Simulation summary

Q: What does r2SCAN ΔSCF on r2SCAN+rVV10 geometries give for an N atom (in C4H12HfN2; bonded to 2 C and Hf) of the adsorbed product of the step Hf(NMe2)3* → Hf(NMe2)2* + NMe2* (earlier: Hf(NMe2)4 dissociates at its bond to NMe2) on bare TiN(100) (coverage 0.86 per nm²) (remark: not checked against measurements; the program warned about the relaxation's electronic state; the product may have lower forms)?
A: The initial-state part of the N 1s shift (relative to N bonded to 2 C and Hf in gaseous Hf(NMe2)4, after adding the adsorbate-free surface's work function) is 0.00 eV.

Q: What does PBEsol ΔSCF on HSE06 geometries give for an N atom (bonded to 3 Si at 1.72 to 1.78 Å; 4.2 Å from the defect's centre; 0.3 Å into the amorphous Si3N4 from the interface) at a Si vacancy (charge -1; spin moment 1 μB; 3.8 Å into the Si from the interface) in a stack of Si3N4 on Si(001) (remark: atoms' shifts narrowly missed their lab check; one small model of the interface; atoms move off their sites)?
A: The initial-state part of the N 1s shift (relative to the mean line inside the amorphous Si3N4 without the defect) is -0.29 eV and the final-state (screening) part of the N 1s shift (relative to the mean line inside the amorphous Si3N4 without the defect) is -0.48 eV.

Q: What does r2SCAN ΔSCF on r2SCAN+rVV10 geometries give for an N atom (bonded to 2 C and Hf) of intact adsorbed Hf(NEtMe)4 on clean Mo(110) surface (coverage 0.65 per nm²) (remark: not checked against measurements)?
A: The initial-state part of the N 1s shift (relative to N bonded to 2 C and Hf in gaseous Hf(NEtMe)4, after adding the adsorbate-free surface's work function) is 1.63 eV.

Task: estimate the r2SCAN ΔSCF on r2SCAN+rVV10 geometries result for an N atom (bonded to 2 C and Ti) of intact adsorbed Ti(NMe2)4 on clean β-Si<sub>3</sub>N<sub>4</sub>(0001) slab (coverage 0.67 per nm²) (remark: its lab check passed, but had no case like this; the surface is metastable, as it has a lower form; at best metastable, as a reacted form is lower).
Answer: initial-state part of the N 1s shift (relative to the substrate's own line) 2.47 eV